Relaxed structures from a DFT study of Ag at the (10-13)[1-210] symmetric tilt grain boundary in hcp Ru

They can include metastable forms and reference structures, such as a clean host or a free molecule. Learned potentials proposed many of the starting structures, and made any amorphous part.

A slab (AgRu132), relaxed in r2SCAN with the first 18 atoms held:
133
Lattice="8.1123 0 0 4.0562 8.2173 0 0 0 38.53" pbc="T T F"
Ru 3.381 5.483 18.54
Ru 6.085 5.483 18.54
Ru 8.789 5.483 18.54
Ru 2.029 1.065 18.611
Ru 4.733 1.065 18.611
Ru 7.437 1.065 18.611
Ru 2.029 3.547 19.868
Ru 4.733 3.547 19.868
Ru 7.437 3.547 19.868
Ru 4.733 7.319 19.875
Ru 7.437 7.319 19.875
Ru 10.141 7.319 19.875
Ru 2.029 1.07 21.126
Ru 4.733 1.07 21.126
Ru 7.437 1.07 21.126
Ru 3.381 5.483 21.204
Ru 6.085 5.483 21.204
Ru 8.789 5.483 21.204
Ag 8.788 6.614 5.199
Ru 2.031 0.9 6.479
Ru 4.734 0.924 6.492
Ru 7.437 0.9 6.479
Ru 7.441 4.641 6.687
Ru 10.135 4.64 6.686
Ru 4.733 4.678 6.695
Ru 4.732 7.176 7.529
Ru 7.421 7.181 7.54
Ru 10.156 7.18 7.54
Ru 3.38 2.728 7.719
Ru 6.088 2.727 7.72
Ru 8.79 2.704 7.714
Ru 3.378 5.125 8.789
Ru 6.087 5.125 8.79
Ru 8.789 5.117 8.781
Ru 2.025 0.655 8.981
Ru 4.732 0.651 8.985
Ru 7.44 0.656 8.981
Ru 2.03 3.121 9.994
Ru 4.732 3.117 9.991
Ru 7.435 3.121 9.994
Ru 4.732 6.9 10.194
Ru 7.434 6.893 10.189
Ru 10.144 6.893 10.188
Ru 0.677 1.118 11.204
Ru 3.381 1.116 11.203
Ru 6.085 1.116 11.203
Ru 3.38 4.877 11.404
Ru 6.084 4.877 11.404
Ru 8.788 4.875 11.4
Ru 6.086 7.315 12.405
Ru 8.789 7.315 12.405
Ru 11.492 7.315 12.405
Ru 2.028 2.89 12.63
Ru 4.732 2.889 12.63
Ru 7.435 2.89 12.63
Ru 4.732 5.337 13.648
Ru 7.437 5.337 13.647
Ru 10.14 5.338 13.647
Ru 0.676 0.89 13.834
Ru 3.381 0.891 13.834
Ru 6.084 0.891 13.834
Ru 3.38 3.334 14.868
Ru 6.085 3.334 14.868
Ru 8.789 3.334 14.867
Ru 6.084 7.102 15.046
Ru 8.788 7.103 15.046
Ru 11.492 7.102 15.046
Ru 2.028 1.336 16.024
Ru 4.733 1.336 16.024
Ru 7.437 1.336 16.024
Ru 4.732 5.095 16.296
Ru 7.436 5.095 16.296
Ru 10.14 5.095 16.296
Ru 7.437 7.536 17.25
Ru 10.141 7.536 17.25
Ru 4.733 7.535 17.25
Ru 3.379 3.08 17.547
Ru 6.083 3.08 17.547
Ru 8.788 3.081 17.549
Ru 3.379 3.079 22.199
Ru 6.083 3.079 22.199
Ru 8.788 3.079 22.199
Ru 4.733 7.538 22.492
Ru 7.437 7.538 22.492
Ru 10.141 7.538 22.492
Ru 4.733 5.104 23.445
Ru 7.437 5.104 23.445
Ru 10.141 5.104 23.445
Ru 2.029 1.346 23.711
Ru 4.733 1.346 23.711
Ru 7.437 1.346 23.711
Ru 6.085 7.11 24.688
Ru 8.79 7.11 24.688
Ru 11.494 7.11 24.688
Ru 3.382 3.345 24.87
Ru 6.086 3.345 24.87
Ru 8.79 3.345 24.87
Ru 0.676 0.889 25.909
Ru 3.381 0.889 25.909
Ru 6.085 0.889 25.909
Ru 4.734 5.324 26.107
Ru 7.438 5.324 26.107
Ru 10.142 5.324 26.107
Ru 2.029 2.882 27.115
Ru 4.733 2.882 27.115
Ru 7.437 2.882 27.115
Ru 6.086 7.332 27.326
Ru 8.79 7.332 27.326
Ru 11.494 7.332 27.327
Ru 3.382 4.898 28.337
Ru 6.086 4.898 28.337
Ru 8.79 4.898 28.337
Ru 0.677 1.121 28.54
Ru 3.381 1.121 28.54
Ru 6.085 1.121 28.54
Ru 4.734 6.872 29.543
Ru 7.438 6.873 29.543
Ru 10.142 6.873 29.543
Ru 2.03 3.128 29.729
Ru 4.734 3.128 29.728
Ru 7.438 3.128 29.729
Ru 2.031 0.726 30.813
Ru 4.735 0.726 30.813
Ru 7.439 0.726 30.813
Ru 3.382 5.176 30.998
Ru 6.086 5.176 30.998
Ru 8.79 5.176 30.998
Ru 3.382 2.686 31.824
Ru 6.086 2.686 31.824
Ru 8.79 2.685 31.824
Ru 4.735 7.116 32.036
Ru 7.439 7.116 32.036
Ru 10.144 7.116 32.036

A slab (AgRu131), relaxed in r2SCAN with the first 18 atoms held:
132
Lattice="8.1123 0 0 4.0562 8.2173 0 0 0 38.53" pbc="T T F"
Ru 3.381 5.483 18.54
Ru 6.085 5.483 18.54
Ru 8.789 5.483 18.54
Ru 2.029 1.065 18.611
Ru 4.733 1.065 18.611
Ru 7.437 1.065 18.611
Ru 2.029 3.547 19.868
Ru 4.733 3.547 19.868
Ru 7.437 3.547 19.868
Ru 4.733 7.319 19.875
Ru 7.437 7.319 19.875
Ru 10.141 7.319 19.875
Ru 2.029 1.07 21.126
Ru 4.733 1.07 21.126
Ru 7.437 1.07 21.126
Ru 3.381 5.483 21.204
Ru 6.085 5.483 21.204
Ru 8.789 5.483 21.204
Ag 7.439 4.677 6.305
Ru 2.026 0.871 6.474
Ru 4.747 0.871 6.474
Ru 7.442 0.896 6.511
Ru 4.664 4.666 6.708
Ru 10.215 4.665 6.706
Ru 4.738 7.145 7.528
Ru 10.141 7.144 7.53
Ru 7.441 7.2 7.597
Ru 3.385 2.699 7.74
Ru 8.81 2.683 7.749
Ru 6.07 2.683 7.75
Ru 3.384 5.122 8.831
Ru 6.109 5.129 8.787
Ru 8.772 5.13 8.788
Ru 7.44 0.631 8.988
Ru 2.016 0.675 8.967
Ru 4.754 0.675 8.967
Ru 2.027 3.115 10.004
Ru 4.74 3.116 10.004
Ru 7.439 3.118 9.987
Ru 4.744 6.889 10.197
Ru 7.439 6.878 10.18
Ru 10.136 6.889 10.197
Ru 0.678 1.106 11.203
Ru 3.384 1.115 11.204
Ru 6.09 1.106 11.203
Ru 3.383 4.867 11.413
Ru 6.09 4.876 11.408
Ru 8.788 4.876 11.408
Ru 6.089 7.315 12.407
Ru 8.79 7.315 12.408
Ru 11.496 7.311 12.412
Ru 2.029 2.886 12.638
Ru 4.736 2.886 12.638
Ru 7.438 2.885 12.63
Ru 7.439 5.328 13.638
Ru 4.736 5.332 13.65
Ru 10.142 5.332 13.65
Ru 0.678 0.886 13.837
Ru 3.382 0.88 13.822
Ru 6.087 0.886 13.837
Ru 3.382 3.338 14.876
Ru 6.086 3.331 14.867
Ru 8.791 3.331 14.866
Ru 11.494 7.1 15.047
Ru 6.086 7.102 15.051
Ru 8.789 7.102 15.051
Ru 2.03 1.337 16.027
Ru 4.734 1.337 16.027
Ru 7.438 1.335 16.026
Ru 4.734 5.095 16.297
Ru 7.437 5.095 16.295
Ru 10.14 5.095 16.297
Ru 4.733 7.535 17.251
Ru 7.438 7.534 17.251
Ru 10.142 7.535 17.251
Ru 3.38 3.076 17.542
Ru 6.085 3.08 17.548
Ru 8.788 3.08 17.548
Ru 3.38 3.078 22.198
Ru 6.083 3.079 22.198
Ru 8.788 3.079 22.198
Ru 4.733 7.538 22.492
Ru 7.437 7.537 22.492
Ru 10.141 7.538 22.492
Ru 4.733 5.103 23.445
Ru 7.437 5.102 23.445
Ru 10.141 5.103 23.445
Ru 2.029 1.345 23.711
Ru 4.733 1.345 23.71
Ru 7.437 1.345 23.71
Ru 6.086 7.108 24.687
Ru 8.79 7.108 24.687
Ru 11.494 7.107 24.687
Ru 3.382 3.343 24.868
Ru 6.086 3.343 24.869
Ru 8.79 3.343 24.869
Ru 0.677 0.886 25.908
Ru 3.381 0.886 25.908
Ru 6.085 0.886 25.908
Ru 4.734 5.321 26.106
Ru 7.438 5.322 26.106
Ru 10.142 5.321 26.106
Ru 2.03 2.879 27.114
Ru 4.734 2.879 27.114
Ru 7.438 2.879 27.114
Ru 6.087 7.329 27.326
Ru 8.791 7.329 27.326
Ru 11.495 7.329 27.325
Ru 3.382 4.894 28.336
Ru 6.086 4.894 28.336
Ru 8.79 4.894 28.336
Ru 0.677 1.117 28.538
Ru 3.382 1.117 28.538
Ru 6.086 1.117 28.538
Ru 4.734 6.868 29.542
Ru 7.439 6.868 29.542
Ru 10.143 6.868 29.542
Ru 2.03 3.124 29.727
Ru 4.735 3.124 29.727
Ru 7.439 3.124 29.727
Ru 2.032 0.722 30.811
Ru 4.736 0.722 30.811
Ru 7.44 0.722 30.811
Ru 3.382 5.172 30.996
Ru 6.087 5.172 30.996
Ru 8.791 5.172 30.996
Ru 3.382 2.681 31.822
Ru 6.086 2.681 31.822
Ru 8.79 2.681 31.822
Ru 4.736 7.112 32.034
Ru 7.44 7.112 32.034
Ru 10.144 7.112 32.034

A slab (AgRu132), relaxed in r2SCAN with the first 18 atoms held:
133
Lattice="8.1123 0 0 4.0562 8.2173 0 0 0 38.53" pbc="T T F"
Ru 3.381 5.483 18.54
Ru 6.085 5.483 18.54
Ru 8.789 5.483 18.54
Ru 2.029 1.065 18.611
Ru 4.733 1.065 18.611
Ru 7.437 1.065 18.611
Ru 2.029 3.547 19.868
Ru 4.733 3.547 19.868
Ru 7.437 3.547 19.868
Ru 4.733 7.319 19.875
Ru 7.437 7.319 19.875
Ru 10.141 7.319 19.875
Ru 2.029 1.07 21.126
Ru 4.733 1.07 21.126
Ru 7.437 1.07 21.126
Ru 3.381 5.483 21.204
Ru 6.085 5.483 21.204
Ru 8.789 5.483 21.204
Ag 3.381 2.875 5.003
Ru 2.009 0.878 6.477
Ru 4.753 0.878 6.476
Ru 7.437 0.893 6.491
Ru 4.731 4.705 6.689
Ru 7.436 4.682 6.7
Ru 10.14 4.706 6.688
Ru 4.736 7.167 7.527
Ru 7.435 7.168 7.529
Ru 10.134 7.167 7.527
Ru 6.084 2.725 7.709
Ru 8.79 2.724 7.709
Ru 3.381 2.72 7.753
Ru 3.379 5.121 8.793
Ru 6.094 5.127 8.805
Ru 8.778 5.126 8.805
Ru 7.436 0.648 8.983
Ru 2.024 0.657 8.99
Ru 4.735 0.656 8.99
Ru 2.022 3.115 9.99
Ru 4.735 3.115 9.99
Ru 7.435 3.114 9.983
Ru 4.73 6.892 10.19
Ru 7.436 6.899 10.192
Ru 10.141 6.892 10.189
Ru 0.675 1.114 11.206
Ru 3.38 1.115 11.206
Ru 6.085 1.114 11.206
Ru 3.379 4.869 11.405
Ru 6.083 4.871 11.409
Ru 8.788 4.871 11.409
Ru 6.083 7.314 12.409
Ru 8.789 7.314 12.409
Ru 11.492 7.313 12.407
Ru 2.026 2.89 12.633
Ru 4.732 2.89 12.633
Ru 7.435 2.888 12.63
Ru 10.14 5.337 13.65
Ru 4.732 5.337 13.65
Ru 7.436 5.337 13.651
Ru 0.676 0.889 13.833
Ru 3.38 0.889 13.833
Ru 6.083 0.889 13.834
Ru 3.38 3.333 14.87
Ru 6.084 3.333 14.868
Ru 8.788 3.333 14.868
Ru 6.083 7.102 15.048
Ru 8.787 7.102 15.048
Ru 11.491 7.102 15.049
Ru 2.028 1.336 16.025
Ru 4.732 1.336 16.025
Ru 7.436 1.335 16.023
Ru 4.732 5.094 16.296
Ru 7.436 5.094 16.296
Ru 10.14 5.094 16.296
Ru 4.732 7.535 17.25
Ru 7.437 7.535 17.25
Ru 10.141 7.535 17.25
Ru 3.379 3.08 17.549
Ru 6.083 3.08 17.549
Ru 8.787 3.08 17.549
Ru 3.379 3.079 22.199
Ru 6.083 3.079 22.199
Ru 8.787 3.079 22.199
Ru 4.733 7.539 22.492
Ru 7.437 7.539 22.492
Ru 10.141 7.539 22.492
Ru 4.733 5.104 23.445
Ru 7.437 5.104 23.445
Ru 10.141 5.104 23.445
Ru 2.029 1.347 23.71
Ru 4.733 1.347 23.71
Ru 7.437 1.347 23.71
Ru 6.085 7.11 24.688
Ru 8.789 7.11 24.688
Ru 11.493 7.11 24.688
Ru 3.381 3.346 24.869
Ru 6.085 3.346 24.869
Ru 8.789 3.346 24.869
Ru 0.676 0.89 25.908
Ru 3.38 0.89 25.908
Ru 6.084 0.89 25.908
Ru 4.733 5.325 26.107
Ru 7.437 5.325 26.107
Ru 10.141 5.325 26.107
Ru 2.028 2.883 27.115
Ru 4.733 2.883 27.115
Ru 7.437 2.883 27.115
Ru 6.085 7.333 27.326
Ru 8.79 7.333 27.326
Ru 11.494 7.333 27.326
Ru 3.381 4.898 28.337
Ru 6.085 4.898 28.336
Ru 8.789 4.898 28.337
Ru 0.676 1.121 28.539
Ru 3.381 1.121 28.539
Ru 6.085 1.121 28.539
Ru 4.733 6.873 29.542
Ru 7.437 6.873 29.542
Ru 10.141 6.873 29.542
Ru 2.029 3.129 29.728
Ru 4.733 3.129 29.728
Ru 7.438 3.129 29.728
Ru 2.03 0.727 30.812
Ru 4.734 0.727 30.812
Ru 7.439 0.727 30.812
Ru 3.381 5.177 30.997
Ru 6.085 5.177 30.997
Ru 8.789 5.177 30.997
Ru 3.381 2.686 31.823
Ru 6.085 2.686 31.823
Ru 8.789 2.686 31.823
Ru 4.734 7.117 32.035
Ru 7.439 7.117 32.035
Ru 10.143 7.117 32.035
